First-principles data

monoclinic ZrO2 in P21/c, V_O–V_Zr center, charge -3, spin 1/2, on the O site with 3 Zr at a mean 2.09 Å, about C1 symmetry, nucleus: Zr with 6 O at 2.04 to 2.26 Å, with the most spin
functional: DD-PBE0 on HSE06 geometries
remark: not checked against measurements
C_Q(⁹¹Zr): -48.9 MHz